Simulation summary

Nb3B2 (P4/mbm) (+3% [110] uniaxial strain) was studied in r2SCAN, where its mean density of states in a window of roughly ±0.2 eV centred on E_F equals 0.254 states/eV per atom, its E_strain equals 13.43 meV per atom and its axial stress under uniaxial loading (tensile positive) equals 11.22 GPa.
α-V2O5 (Pmmn) was studied in HSE06+D3(BJ), where its effective mass of electrons equals 3.05 m0.
CdNa2GeO4 (I-4) was studied in PBEsol, where its Θ_D (elastic) equals 309.4 K.
Within MS-PBEl, Ni5Si (Pmmn) (ferromagnetic order) (remark: doubtful) is found to have a magnetization M of 0.28 μB per atom.
Within r2SCAN, Cu4AgTa (F-43m) (using the TaRhCu4 cell parameters) is found to have a B_0 of 226 GPa.
CrCo3 (I4/mmm) (+1% biaxial strain in the (001) plane) was studied in SevenNet-0 (machine-learned potential), where its volume per atom equals 10.8 Å3/atom.
Within PBEsol, AlBN2 (P3m1) ((0001) biaxial strain, ε = -0.75%) is found to have a strain perpendicular to the (0001) plane of 0.267 %.
Within PBEsol, AlGa3Zn2O8 (R-3m) (applied [1-100]–[0001] shear of +3.6%) (remark: doubtful) is found to have a hole eff. mass (directional harmonic avg.) of 1.420 m0.